r2SCAN-D4//ωB97X-D3(BJ) run on the product complex of the gas-phase reaction Si(CH3)3(N(CH3)2) + Si(OCH3)(OSiH3)3 → Si(CH3)3(OCH3) + Si(OSiH3)3(N(CH3)2), singlet; second reactant: a molecular model of a methoxy group; surface modeled: silica (remark: not checked against measurements) finished: ΔH_298 with respect to the isolated reactants = -31.4 kJ mol⁻¹
PW6B95-D3(BJ)//ωB97X-D3(BJ) run on product complex of the gas-phase oxygen transfer Ir(acac)(CO)2 + N2O → IrO(acac)(CO)2 + N2, singlet; acac: acetylacetonate (remark: not checked against measurements; spin-contaminated) finished: ΔH_298 with respect to the isolated reactants = 96.1 kJ mol⁻¹
PW6B95-D3(BJ)//ωB97X-D3(BJ) run on reactant complex of the gas-phase reaction Al(CH3CH(CH3)O)(CH3)2 + HOSiH2OSiH2OH → Al(OSiH2OSiH2OH)(CH3CH(CH3)O)(CH3) + CH4, singlet; path: direct proton transfer from the second OH; second reactant: a molecular model of a pair of neighbouring silanols; surface modeled: silica (remark: not checked against measurements) finished: ΔH_298 with respect to the isolated reactants = -124.2 kJ mol⁻¹
PBE0-D3(BJ)//ωB97X-D3(BJ) run on the product complex of the gas-phase protolysis Ir(C2H4)2Cp + N2H4 → Ir(NH2NH)(C2H4)2 + CpH, singlet (remark: not checked against measurements) finished: ΔH_298 with respect to the isolated reactants = 52.3 kJ mol⁻¹
r2SCAN-D4//ωB97X-D3(BJ) run on product-side complex on the gas-phase ligand-exchange pathway from TiBr4 + Al(C2H5)3 to Ti(C2H5)Br3 + Al(C2H5)2Br, singlet (remark: not checked against measurements) finished: ΔH_298 with respect to the isolated reactants = -74.2 kJ mol⁻¹
PBE0-D3(BJ)//ωB97X-D3(BJ) run on pre-reactive complex in the gas-phase reaction of MoOCl4 with Si(OH)(OSiH3)3 to give MoO(OH)Cl3 and SiCl(OSiH3)3, singlet; second reactant: a molecular model of a lone silanol; surface modeled: silica (remark: not checked against measurements) finished: ΔH_298 with respect to the isolated reactants = -66.5 kJ mol⁻¹
PW6B95-D3(BJ)//ωB97X-D3(BJ) run on pre-reaction complex of the gas-phase protolysis TiCl4 + HN(CH3)2 → Ti(N(CH3)2)Cl3 + HCl, singlet (remark: not checked against measurements) finished: ΔH_298 with respect to the isolated reactants = -78.9 kJ mol⁻¹
PBE0-D3(BJ)//ωB97X-D3(BJ) run on reactant complex of the gas-phase reaction NH3 + Si(OH)3(Si(OH)3) → SiH(OH)3 + Si(OH)3(NH2), singlet; second reactant: a molecular model of an oxygen vacancy, which is an Si-Si bond; surface modeled: silica (remark: not checked against measurements) finished: ΔH_298 with respect to the isolated reactants = -45.1 kJ mol⁻¹
r2SCAN-D4//ωB97X-D3(BJ) run on product-side complex on the gas-phase ligand-exchange pathway from MoF6 + Al(CH3)2Cl to MoClF5 + Al(CH3)2F, singlet (remark: not checked against measurements) finished: ΔH_298 with respect to the isolated reactants = -58.8 kJ mol⁻¹
ωB97M-V//ωB97X-D3(BJ) run on product-side complex on the gas-phase ligand-exchange pathway from Nb(CH3O)5 + Si2H6 to NbH(CH3O)4 + CH3OSiH2SiH3, singlet (remark: not checked against measurements) finished: ΔH_298 with respect to the isolated reactants = -16.5 kJ mol⁻¹
PBE0-D3(BJ)//ωB97X-D3(BJ) run on precursor complex for the gas-phase reaction between MoCl5 and SiH3OSiOSiH3 giving Mo(SiCl(OSiH3)2)Cl4, doublet; second reactant: a molecular model of a twofold Si, which is a silylene; surface modeled: silica (remark: not checked against measurements) finished: ΔH_298 with respect to the isolated reactants = -65.0 kJ mol⁻¹
r2SCAN-D4//ωB97X-D3(BJ) run on intermediate of the gas-phase ligand exchange Ti(N(CH3)2)4 + BH3 → TiH(N(CH3)2)3 + BH2N(CH3)2, singlet, with both the old and the new bonds (remark: not checked against measurements) finished: ΔH_298 with respect to the isolated reactants = -186.6 kJ mol⁻¹
PBE0-D3(BJ)//ωB97X-D3(BJ) run on RhCl3···SiH4 precursor complex on the gas-phase oxidative-addition pathway to RhH(SiH3)Cl3, singlet (remark: not checked against measurements; a ground state's spin is unsure) finished: ΔH_298 with respect to the isolated reactants = -56.9 kJ mol⁻¹
r2SCAN-D4//ωB97X-D3(BJ) run on the reactant complex of the gas-phase ligand exchange Si(CH3)3(N(CH3)2) + Zn(C2H5)2 → Si(CH2CH3)(CH3)3 + Zn(N(CH3)2)(C2H5), singlet (remark: not checked against measurements) finished: ΔH_298 with respect to the isolated reactants = -38.9 kJ mol⁻¹
PBE0-D3(BJ)//ωB97X-D3(BJ) run on reactant complex of the gas-phase ligand exchange Ti(N(CH3)2)2Cl2 + AlH3 → TiH(N(CH3)2)Cl2 + AlH2(N(CH3)2), singlet (remark: not checked against measurements) finished: ΔH_298 with respect to the isolated reactants = -97.4 kJ mol⁻¹
ωB97M-V//ωB97X-D3(BJ) run on Co(CH2CHCH2)(CO)2···Si2H6 precursor complex on the gas-phase oxidative-addition pathway to Co(CH2CHCH2)(SiH3)2(CO)2, singlet (remark: not checked against measurements) finished: ΔH_298 with respect to the isolated reactants = -33.2 kJ mol⁻¹
ωB97M-V//ωB97X-D3(BJ) run on reactant complex of the gas-phase abstraction Ru(CH2CHCHCH2)(PhEt) + Cl → Ru(cyclo[C(CH2CH2)CHCHCHCHCH])(CH2CHCHCH2) + HCl, doublet; PhEt: ethylbenzene (remark: not checked against measurements) finished: ΔH_298 with respect to the isolated reactants = -171.8 kJ mol⁻¹
r2SCAN-D4//ωB97X-D3(BJ) run on reactant complex (RC) of the protolysis PtCl2(CO)2(g) + HCOOH(g) → Pt(HCOO)Cl(CO)2(g) + HCl(g), singlet (remark: not checked against measurements) finished: ΔH_298 with respect to the isolated reactants = -34.8 kJ mol⁻¹
PW6B95-D3(BJ)//ωB97X-D3(BJ) run on ligand-exchange intermediate for Rh(CH2CHCH2)3(g) + Al(CH3)2Cl(g) → Rh(CH2CHCH2)2Cl(g) + Al(CH2CHCH2)(CH3)2(g), singlet, with both the old and the new bonds (remark: not checked against measurements) finished: ΔH_298 with respect to the isolated reactants = -43.5 kJ mol⁻¹
r2SCAN-D4//ωB97X-D3(BJ) run on reactant complex (RC) of the protolysis HfI4(g) + CH3OH(g) → Hf(CH3O)I3(g) + HI(g), singlet (remark: not checked against measurements) finished: ΔH_298 with respect to the isolated reactants = -68.5 kJ mol⁻¹
r2SCAN-D4//ωB97X-D3(BJ) run on product complex of the gas-phase protolysis Rh(cod)Cp + HI → Rh(cod)I + CpH, singlet; cod: 1,5-cyclooctadiene (remark: not checked against measurements) finished: ΔH_298 with respect to the isolated reactants = -35.3 kJ mol⁻¹
ωB97M-V//ωB97X-D3(BJ) run on reactant complex (RC) of the protolysis Ga(CH3)3(g) + CH3OH(g) → Ga(CH3O)(CH3)2(g) + CH4(g), singlet (remark: not checked against measurements) finished: ΔH_298 with respect to the isolated reactants = -51.2 kJ mol⁻¹
r2SCAN-D4//ωB97X-D3(BJ) run on pre-reactive complex in the gas-phase insertion reaction of MoOCl3 with SiH2 to give MoO(SiH2Cl)Cl2, doublet (remark: not checked against measurements) finished: ΔH_298 with respect to the isolated reactants = -64.3 kJ mol⁻¹
r2SCAN-D4//ωB97X-D3(BJ) run on reactant-side complex on the gas-phase potential energy surface for Mo(CO)5 + Si(OH)(OSiH3)3 → MoH(OSi(OSiH3)3)(CO)5, singlet; second reactant: a molecular model of a lone silanol; surface modeled: silica (remark: not checked against measurements) finished: ΔH_298 with respect to the isolated reactants = -91.7 kJ mol⁻¹